Computed values

DFT-r2SCAN run on chalcopyrite CdSiAs2 in I-42d, Au substituting for Cd, 1 in 10 finished: substitution energy = 1.15 eV